DFT results

formula & system & theory & remark & shortest Co–Co bond length [angstrom] & maximum Co–Co bond length [angstrom] & substrate–adsorbate bond distance d(Co–Cl) [angstrom] \\
\hline
Co(0001) (clean surface) & surface Co atom (bonded to 9 Co, and to Cl of the adsorbate; level with the adsorbate-free surface's top heavy atom; one of 8 alike) beside reacted WCl6 (split into Cl4W (on Co) and 2 × Cl (on Co)), surface concentration Γ = 1.19 nm⁻² & r2SCAN+rVV10 & other products may be lower & 2.40 & 2.53 & 2.61 \\